First-principles data

According to r2SCAN+rVV10 with HSE06 band edges, F-43m YNiSb(110) on P42/mnm CoF2(100) has a valence-band edge of the film above that of the substrate of 2.91 eV and a conduction-band edge of the film above that of the substrate of -1.66 eV.
According to r2SCAN+rVV10 with HSE06 band edges, Pm-3m BaZrO3(110) on C2/m AlWO4(20-1) has a valence-band edge of the film above that of the substrate of -0.17 eV and a conduction-band edge of the film above that of the substrate of 2.18 eV.
According to r2SCAN+rVV10, GaP(110)/AlP(110) has a valence-band edge of the film above that of the substrate of 0.59 eV. Experimentally, the interface of AlP with GaP (zincblende) has a valence band offset of 0.55 eV (GaP's edge is the higher).
According to r2SCAN+rVV10 with HSE06 band edges, InGaN2(100) [wurtzite (11-20)]/Sr3P4(110) has a valence-band edge of the film above that of the substrate of -0.65 eV and a conduction-band edge of the film above that of the substrate of -0.56 eV.